Computed values

bare (010) β-Ga2O3, surface Ga atom (bonded to 3 O, and to O of the adsorbate; 0.2 Å below the adsorbate-free surface's top heavy atom; one of 2 alike) beside intact adsorbed Mo(CO)6, at a coverage of 0.73/nm²; r2SCAN ΔSCF on r2SCAN+rVV10 geometries (remark: its lab check passed, but had no case like this; the surface is metastable, as it has a lower form); Ga 2p3/2 relative binding energy (substrate line set to zero): -0.03 eV; Ga 2p3/2 core-level shift excluding final-state screening, relative to the same line of the substrate: 0.01 eV; final-state contribution to the Ga 2p3/2 core-level shift relative to the substrate peak: -0.04 eV